YSe3 in C2, no. 5
functional: r2SCAN+rVV10
mean Bader atomic volume of yttrium: 15.1 Å3
mean Bader atomic volume of selenium: 31.4 Å3

TaPd5 in C2/m, no. 12
functional: r2SCAN
bulk modulus B0: 212 GPa

RbBrF2 in P63/mmc, no. 194
functional: HSE06
calculated bandgap: 4.6 eV

Rb2NaPaS4 in P2/m
functional: r2SCAN+rVV10
valence-band separation Ev1 − Ev2: 0.18 eV

La6GeSe2S3 in C2/m, no. 12
functional: r2SCAN+rVV10
remark: metallic, and in good metals electrons carry most of the heat
Pugh ratio (K/G): 1.84
longitudinal wave velocity: 4.75 km s⁻¹
S-wave velocity VS: 2.66 km s⁻¹
average speed of sound: 2.96 km s⁻¹
Debye temperature TD: 294 K
minimal lattice thermal conductivity (k_min): 0.62 W/m·K

Hf2FeNi in P4/mmm
functional: r2SCAN
Hf 5d electron count per atom (filled states): 3.1
occupied Hf 5d band centre relative to EF: -2.59 eV
Fe 3d electron count per atom (filled states): 6.9
occupied Fe 3d band centre relative to EF: -1.80 eV
Ni 3d electron count per atom (filled states): 8.8
occupied Ni 3d band centre relative to EF: -2.43 eV

Y2PdPt4Ga3 in P-4m2, no. 115
functional: r2SCAN
product of resistivity and electron mean free path along the least favourable axis: 28.7 ×10⁻¹⁶ Ω m²

α-Cu3(AsO4)2 in P21/c, no. 14
functional: r2SCAN
stiffness matrix element C46: 11.3 GPa

BaLaFe2O6 in Fm-3m, no. 225
functional: r2SCAN+U
Fermi-level density of states: 0.12 per eV per atom

AgOF2 in C2
functional: r2SCAN+rVV10
ΔEf: -0.9 eV atom⁻¹

Hf2Ni9Cu in P4/mmm
functional: r2SCAN+SOC
Hf orbital moment for magnetization along the c axis: -0.002 Bohr magnetons
Cu orbital moment for magnetization along the c axis: 0.004 Bohr magnetons
mL(Hf) with spins along the a direction: -0.002 Bohr magnetons
mL(Cu) with spins along the a direction: 0.001 Bohr magnetons

CsZnUTe3 in Cmcm, no. 63
functional: r2SCAN+rVV10
electron effective mass along a: 0.17 m₀
me* along c: 1.2 m₀
electron effective mass me* along the b direction: 5.3 m₀

CsSbF6 in R-3m
functional: HSE06
calculated bandgap: 7.7 eV

La2CoN3 in Immm, no. 71
functional: HSE06
calculated bandgap: 0.0 eV

C32H32ClN4O4Ru2 in I-4, no. 82
functional: r2SCAN+rVV10
N–H nearest-neighbor distance: 1.01 angstrom
H–C nearest-neighbor distance: 1.08 angstrom
C–O nearest-neighbor distance: 1.28 angstrom
nearest-neighbour C–C distance: 1.39 angstrom
N–Ru nearest-neighbor distance: 2.04 angstrom
Ru–Cl nearest-neighbor distance: 2.54 angstrom

Ba2GeTe2S2 in P21/m, no. 11
functional: r2SCAN+rVV10
hole effective mass along [010]: 0.31 m₀
hole eff. mass (4° from c): 1.1 m₀
mh* (4° from a*): 1.5 m₀

CaNi4Sn12 in Im-3, no. 204
functional: r2SCAN
stiffness matrix element C11: 135 GPa
stiffness matrix element C12: 46.8 GPa
stiffness matrix element C44: 12.8 GPa

Ti2Ni3Pt4 in C2/m, no. 12
functional: r2SCAN
bulk modulus B0: 230 GPa

Cu4AgZn5 in P4/mmm
functional: r2SCAN
bulk modulus B0: 128 GPa

MgZrP2 in R-3m, no. 166
functional: r2SCAN
Zr–P nearest-neighbor distance: 2.66 angstrom
Mg–P nearest-neighbor distance: 2.69 angstrom

Rb3Zr2P5S18 in Cc, no. 9
functional: HSE06
calculated bandgap: 2.9 eV

TaAlGe in Fdd2, no. 43
functional: r2SCAN
mean Bader charge on tantalum atoms: 0.27 e
mean Bader charge on aluminum atoms: 0.96 e
mean Bader charge on germanium atoms: -1.23 e

RbCa(CO3)F in P-6m2, no. 187
functional: r2SCAN shifted to the HSE06 gap
RI at 589 nm (polarization ⊥ c): 1.60
refractive index for 589 nm light polarised parallel to the c-axis: 1.49

Fe2ZnAl3 in P4/mmm, no. 123
functional: r2SCAN
Im ε_inter at ħω = 0.5 eV: 63
Im ε_inter at ħω = 0.75 eV: 41
Im ε_inter at ħω = 1 eV: 35
Im ε_inter at ħω = 1.25 eV: 32
Im ε_inter at ħω = 1.5 eV: 22
Im ε_inter at ħω = 2 eV: 22

GeSi2As3 in C2/m, no. 12
functional: r2SCAN+rVV10 shifted to the HSE06 gap
long-wavelength refractive index: 3.27
ε∞: 10.7
refractive index at 589 nm: 3.84
static electronic birefringence: 0.165
double refraction for 589 nm light: 0.031
photon energy at which the direct absorption coefficient reaches 1 μm⁻¹: 1.84 eV

Ti8AgZn3 in P4/mmm, no. 123
functional: r2SCAN
ΔEf: -0.1 eV atom⁻¹

LaCoN3 in P-1
functional: r2SCAN
hole eff. mass (6° from a): 7.9 m₀
hole mass 8° off the (010) normal: 11 m₀

MnV4O12 in P1, no. 1
functional: r2SCAN+U
ΔEf: -2.1 eV atom⁻¹

Na3CeY2S6 in C2/m, no. 12
functional: r2SCAN shifted to the HSE06 gap
photon energy at which the direct absorption coefficient reaches 1 μm⁻¹: 3.06 eV
calculated offset of the absorption onset above the band gap: 0.15 eV
photon energy at which the direct absorption coefficient reaches 10 μm⁻¹: 5.54 eV
direct contribution to the absorption coefficient at 589 nm: 0.00 per μm
limiting efficiency of a 0.5-micrometre-thick solar cell based on the direct absorption spectrum: 3.1 %

La2PtCu3 in Pmm2, no. 25
functional: r2SCAN
La 5d PDOS at EF (states/eV/La atom): 1.16
La 4f PDOS at EF (states/eV/La atom): 0.11
Pt 5d PDOS at EF (states/eV/Pt atom): 0.18
Cu 3d PDOS at EF (states/eV/Cu atom): 0.087

Ba2MgTaO6 in Fm-3m
functional: r2SCAN
Fermi-level density of states: 0.48 per eV per atom

BaNiSi in P213, no. 198
functional: HSE06
calculated bandgap: 0.0 eV